Computed values

monoclinic HfPtS₄ (P2/m) | r²SCAN+D3(BJ) | density: 6.782 g/cc | mean distance to the closest neighbouring atom: 2.437 Å | lattice parameter a: 5.777 Å | unit-cell parameter b: 3.589 Å | lattice parameter c: 5.928 Å | lattice parameter β (conventional cell): 91.71 °
tetragonal Co₃Pt₂Cu₃ (P4mm) | DFT (PBEsol) | density: 13.04 g/cc | mean distance to the closest neighbouring atom: 2.518 Å | lattice parameter a: 3.645 Å | lattice parameter c: 7.265 Å | mean distance between the copper site and the 12 closest atoms: 2.597 Å